Computed values

* Co₆Ge₄Ni [#156]: DFT-PBEsol incompressibility 194 GPa